Simulation summary

Crystal  Case  Functional  Remark  Result
amorphous In-Ga-Zn oxide (In:Ga:Zn = 5:1:6)  O atom (neighbours Ga at 1.87 Å (which has 4 O), Zn at 2.06 Å (4 O), In at 2.16 Å (6 O), In at 2.26 Å (5 O)), defect-free, quenched sample 2  DFT-r2SCAN  not checked against measurements; a learned potential made the glass  initial-state O 1s core-level shift (CLS) from the mean O binding energy in the defect-free film -0.15 eV
a-InGaZnO4 (cooling rate 270 K/ps)  O atom (bonded to 2 In, 1 Ga and 1 Zn; 2.53 Å from the defect) at an O vacancy holding two H (charge +2; as one H on metal and a hydroxyl; the missing O was bonded to 2 In and 2 Ga; nearest metals Ga at 1.8 Å, In at 2.0 Å, Ga at 2.4 Å, In at 2.6 Å and In at 3.7 Å)  DFT-r2SCAN  not checked against measurements; a learned potential made the glass; without the cell's charged background, about 0.2 eV higher per unit of positive charge; with the core hole its sign may differ  initial-state O 1s core-level shift (CLS) from the mean O binding energy in the defect-free film 0.54 eV; O 1s binding energy shift without final-state effects, relative to the same atom in the absence of the defect 0.47 eV
a-InGaZnO (In:Ga:Zn = 1:1:4)  O atom (neighbours Ga at 1.83 Å (which has 3 O), Zn at 1.90 Å (4 O), Zn at 2.02 Å (5 O); 2.44 Å from the defect) at an O vacancy holding one H (charge -1; as H on metal; the missing O was bonded to 2 Ga and 1 Zn; nearest metals Ga at 1.8 Å, Zn at 1.9 Å, Ga at 2.7 Å, Ga at 3.1 Å and Ga at 3.4 Å)  DFT-r2SCAN  not checked against measurements; a learned potential made the glass; it may ionize in a larger cell; metals trap two of the electrons, and in HSE06 such forms are almost never as stable as charge +1; without the cell's charged background, about 0.2 eV higher per unit of positive charge; with the core hole its sign may differ  initial-state O 1s core-level shift (CLS) from the mean O binding energy in the defect-free film -0.72 eV; O 1s binding energy shift without final-state effects, relative to the same atom in the absence of the defect -0.37 eV
amorphous In-Ga-Zn oxide (In:Ga:Zn = 4:2:3)  O atom (bonded to 1 In, 1 Ga and 1 Zn; 4.00 Å from the defect) at interstitial H (charge -1; as a hydroxyl; nearest metals In at 2.3 Å, In at 2.5 Å, Zn at 2.5 Å, In at 2.6 Å and In at 2.8 Å)  DFT-r2SCAN  not checked against measurements; a learned potential made the glass; metals trap two of the electrons, and in HSE06 such forms are almost never as stable as charge +1; without the cell's charged background, about 0.2 eV higher per unit of positive charge; with the core hole its sign may differ  initial-state O 1s core-level shift (CLS) from the mean O binding energy in the defect-free film -0.26 eV; O 1s binding energy shift without final-state effects, relative to the same atom in the absence of the defect 0.16 eV
amorphous InZnO_x (In/Zn = 1/3)  O atom (bonded to 1 In and 3 Zn; 3.68 Å from the defect) at interstitial H (charge -1; as a hydroxyl; nearest metals Zn at 2.0 Å, Zn at 2.2 Å, Zn at 2.6 Å, In at 2.6 Å and Zn at 2.7 Å)  DFT-r2SCAN  not checked against measurements; a learned potential made the glass; it may ionize in a larger cell; metals trap two of the electrons, and in HSE06 such forms are almost never as stable as charge +1; without the cell's charged background, about 0.2 eV higher per unit of positive charge; with the core hole its sign may differ  initial-state O 1s core-level shift (CLS) from the mean O binding energy in the defect-free film 0.22 eV; O 1s binding energy shift without final-state effects, relative to the same atom in the absence of the defect -0.23 eV
amorphous InGaO_x (In/Ga = 1/1)  O atom (bonded to 1 In and 2 Ga; 3.32 Å from the defect) at an O vacancy (charge 0; the missing O was bonded to 3 In and 1 Ga; nearest metals Ga at 1.8 Å, In at 1.8 Å, In at 2.2 Å, In at 2.5 Å and Ga at 3.3 Å)  DFT-r2SCAN  not checked against measurements; a learned potential made the glass; with the core hole its sign may differ  initial-state O 1s core-level shift (CLS) from the mean O binding energy in the defect-free film -0.22 eV; O 1s binding energy shift without final-state effects, relative to the same atom in the absence of the defect -0.23 eV
Ga2O3 with an amorphous structure  O atom (bonded to 3 Ga; 3.76 Å from the defect) at interstitial H (charge -1; as H on metal; nearest metals Ga at 1.5 Å, Ga at 1.9 Å, Ga at 2.9 Å, Ga at 3.2 Å and Ga at 3.3 Å)  DFT-r2SCAN  not checked against measurements; a learned potential made the glass; usually not the lowest form at this charge; without the cell's charged background, about 0.2 eV higher per unit of positive charge; with the core hole its sign may differ  initial-state O 1s core-level shift (CLS) from the mean O binding energy in the defect-free film 0.55 eV; O 1s binding energy shift without final-state effects, relative to the same atom in the absence of the defect 0.14 eV
In2O3 with an amorphous structure  O atom (bonded to 3 In; 2.90 Å from the defect) at interstitial H (charge -1; as H on metal; nearest metals In at 1.8 Å, In at 2.0 Å, In at 2.5 Å, In at 3.3 Å and In at 3.7 Å)  DFT-r2SCAN  not checked against measurements; a learned potential made the glass; usually not the lowest form at this charge; without the cell's charged background, about 0.2 eV higher per unit of positive charge; with the core hole its sign may differ  initial-state O 1s core-level shift (CLS) from the mean O binding energy in the defect-free film -0.10 eV; O 1s binding energy shift without final-state effects, relative to the same atom in the absence of the defect -0.05 eV
a-InGaZnO (In:Ga:Zn = 1:3:2)  O atom (bonded to 1 Ga and 3 Zn; 3.66 Å from the defect) at interstitial H (charge +1; as a hydroxyl; nearest metals Zn at 2.2 Å, Zn at 2.4 Å, Ga at 2.4 Å, Zn at 2.5 Å and Zn at 2.5 Å)  DFT-r2SCAN  not checked against measurements; a learned potential made the glass; without the cell's charged background, about 0.2 eV higher per unit of positive charge; with the core hole its sign may differ  initial-state O 1s core-level shift (CLS) from the mean O binding energy in the defect-free film 0.43 eV; O 1s binding energy shift without final-state effects, relative to the same atom in the absence of the defect 0.03 eV
amorphous In-Ga-Zn oxide (In:Ga:Zn = 2:2:1)  O atom (bonded to 1 In, 2 Ga and 1 Zn; 3.13 Å from the defect) at interstitial H (charge -1; as H on metal; nearest metals In at 1.9 Å, In at 2.0 Å, Zn at 2.5 Å, Ga at 2.7 Å and Zn at 3.1 Å)  DFT-r2SCAN  not checked against measurements; a learned potential made the glass; usually not the lowest form at this charge; includes a lasting rearrangement of the glass; without the cell's charged background, about 0.2 eV higher per unit of positive charge; with the core hole its sign may differ  initial-state O 1s core-level shift (CLS) from the mean O binding energy in the defect-free film 0.93 eV; O 1s binding energy shift without final-state effects, relative to the same atom in the absence of the defect 0.26 eV
a-InGaZnO (In:Ga:Zn = 3:1:1)  O atom (bonded to 2 In and 1 Zn; 3.22 Å from the defect) at an O vacancy holding two H (charge 0; as two H on metals; the missing O was bonded to 3 In; nearest metals In at 2.0 Å, In at 2.2 Å, In at 2.5 Å, Zn at 2.6 Å and In at 3.6 Å)  DFT-r2SCAN  not checked against measurements; a learned potential made the glass; with the core hole its sign may differ  initial-state O 1s core-level shift (CLS) from the mean O binding energy in the defect-free film -0.31 eV; O 1s binding energy shift without final-state effects, relative to the same atom in the absence of the defect -0.01 eV
amorphous In-Ga-Zn oxide (In:Ga:Zn = 1:3:6)  O atom (bonded to 1 In and 3 Zn; 3.52 Å from the defect) at interstitial H (charge +1; as a hydroxyl; nearest metals Ga at 2.4 Å, Zn at 2.4 Å, Ga at 2.6 Å, In at 2.9 Å and Ga at 3.1 Å)  DFT-r2SCAN  not checked against measurements; a learned potential made the glass; without the cell's charged background, about 0.2 eV higher per unit of positive charge; with the core hole its sign may differ  initial-state O 1s core-level shift (CLS) from the mean O binding energy in the defect-free film -0.06 eV; O 1s binding energy shift without final-state effects, relative to the same atom in the absence of the defect 0.32 eV
amorphous InZnO_x (In/Zn = 1/2)  O atom (bonded to 2 In and 2 Zn; 3.63 Å from the defect) at an O vacancy holding two H (charge +2; as one H on metal and a hydroxyl; the missing O was bonded to 2 In and 2 Zn; nearest metals Zn at 1.9 Å, In at 2.0 Å, In at 2.3 Å, Zn at 3.0 Å and Zn at 3.5 Å)  DFT-r2SCAN  not checked against measurements; a learned potential made the glass; without the cell's charged background, about 0.2 eV higher per unit of positive charge; with the core hole its sign may differ  initial-state O 1s core-level shift (CLS) from the mean O binding energy in the defect-free film 0.19 eV; O 1s binding energy shift without final-state effects, relative to the same atom in the absence of the defect 0.04 eV
amorphous GaZnO_x (Ga/Zn = 5/1)  O atom (bonded to 2 Ga and 1 Zn; 3.76 Å from the defect) at an O vacancy (charge +2; the missing O was bonded to 2 Ga and 2 Zn; nearest metals Ga at 2.2 Å, Ga at 2.4 Å, Zn at 2.5 Å, Zn at 2.7 Å and Ga at 3.0 Å)  DFT-r2SCAN  not checked against measurements; a learned potential made the glass; includes a lasting rearrangement of the glass; without the cell's charged background, about 0.2 eV higher per unit of positive charge; with the core hole its sign may differ  initial-state O 1s core-level shift (CLS) from the mean O binding energy in the defect-free film -0.60 eV; O 1s binding energy shift without final-state effects, relative to the same atom in the absence of the defect 0.13 eV
amorphous InZnO_x (In/Zn = 1/1)  O atom (bonded to 3 In and 1 Zn; 3.49 Å from the defect) at an O vacancy (charge 0; the missing O was bonded to 3 In and 1 Zn; nearest metals In at 2.0 Å, In at 2.4 Å, Zn at 2.6 Å, In at 2.8 Å and Zn at 3.4 Å)  DFT-r2SCAN  not checked against measurements; a learned potential made the glass; with the core hole its sign may differ  initial-state O 1s core-level shift (CLS) from the mean O binding energy in the defect-free film -0.22 eV; O 1s binding energy shift without final-state effects, relative to the same atom in the absence of the defect 0.05 eV
a-InGaZnO (In:Ga:Zn = 10:1:1)  O atom (bonded to 3 In; 3.81 Å from the defect) at interstitial H (charge +1; as a hydroxyl; nearest metals In at 2.6 Å, In at 2.7 Å, In at 2.8 Å, Ga at 3.0 Å and In at 3.2 Å)  DFT-r2SCAN  not checked against measurements; a learned potential made the glass; without the cell's charged background, about 0.2 eV higher per unit of positive charge; with the core hole its sign may differ  initial-state O 1s core-level shift (CLS) from the mean O binding energy in the defect-free film -0.17 eV; O 1s binding energy shift without final-state effects, relative to the same atom in the absence of the defect 0.09 eV
a-InGaZnO (In:Ga:Zn = 2:1:2)  O atom (bonded to 2 In and 1 Zn; 3.93 Å from the defect) at interstitial H (charge -1; as a hydroxyl; nearest metals Zn at 2.4 Å, In at 2.5 Å, Zn at 2.7 Å, Zn at 2.7 Å and In at 2.9 Å)  DFT-r2SCAN  not checked against measurements; a learned potential made the glass; metals trap two of the electrons, and in HSE06 such forms are almost never as stable as charge +1; includes a lasting rearrangement of the glass; without the cell's charged background, about 0.2 eV higher per unit of positive charge; with the core hole its sign may differ  initial-state O 1s core-level shift (CLS) from the mean O binding energy in the defect-free film -0.33 eV; O 1s binding energy shift without final-state effects, relative to the same atom in the absence of the defect 0.57 eV
a-InGaZnO (In:Ga:Zn = 1:1:2)  O atom (bonded to 2 In and 2 Zn; 3.71 Å from the defect) at an O vacancy holding two H (charge +2; as one H on metal and a hydroxyl; the missing O was bonded to 1 In and 3 Zn; nearest metals Zn at 2.0 Å, Zn at 2.0 Å, In at 2.1 Å, Zn at 2.4 Å and Zn at 3.6 Å)  DFT-r2SCAN  not checked against measurements; a learned potential made the glass; without the cell's charged background, about 0.2 eV higher per unit of positive charge; with the core hole its sign may differ  initial-state O 1s core-level shift (CLS) from the mean O binding energy in the defect-free film 0.62 eV; O 1s binding energy shift without final-state effects, relative to the same atom in the absence of the defect 0.11 eV
a-InGaZnO (In:Ga:Zn = 2:1:1)  O atom (bonded to 1 In, 1 Ga and 1 Zn; 3.90 Å from the defect) at an O vacancy (charge 0; the missing O was bonded to 2 In and 2 Zn; nearest metals Zn at 1.6 Å, Zn at 1.9 Å, In at 2.1 Å, In at 2.5 Å and Ga at 3.4 Å)  DFT-r2SCAN  not checked against measurements; a learned potential made the glass; with the core hole its sign may differ  initial-state O 1s core-level shift (CLS) from the mean O binding energy in the defect-free film -0.22 eV; O 1s binding energy shift without final-state effects, relative to the same atom in the absence of the defect -0.03 eV
amorphous InGaO_x (In/Ga = 2/1)  O atom (bonded to 2 In and 2 Ga; 3.76 Å from the defect) at interstitial H (charge -1; as H on metal; nearest metals In at 1.8 Å, In at 2.2 Å, Ga at 2.3 Å, In at 2.6 Å and Ga at 3.5 Å)  DFT-r2SCAN  not checked against measurements; a learned potential made the glass; usually not the lowest form at this charge; without the cell's charged background, about 0.2 eV higher per unit of positive charge; with the core hole its sign may differ  initial-state O 1s core-level shift (CLS) from the mean O binding energy in the defect-free film -0.23 eV; O 1s binding energy shift without final-state effects, relative to the same atom in the absence of the defect -0.04 eV